{"formula": "oxygen-vacancy–chlorine complex near the amorphous SiO2/amorphous InGaZnO4 interface (model no. 2)", "case": "at a depth of 1.2 Å in amorphous InGaZnO4 from interface 1", "xc": "HSE06", "remark": "one site in one model", "net spin moment (charge state +1) [μB]": 0.00, "length of the Cl atom's shortest bond, to Zn (charge state +1) [Å]": 2.278, "intrinsic atomic orbital (IAO) charge of the Cl atom (charge state +1) [e]": -0.44}
{"formula": "C DB backed by three Si atoms near the interface of SiO2 with the polar faces of 4H-SiC, interface model 4", "case": "1.0 Å into the 4H-SiC from its (000-1) carbon-face interface with SiO2 (interface 2)", "xc": "HSE06", "remark": "one site in one model", "net spin moment (charge state +1) [μB]": 0.00, "length of the C atom's shortest bond, to Si (charge state +1) [Å]": 1.847, "intrinsic atomic orbital (IAO) charge of the C atom (charge state +1) [e]": -0.60}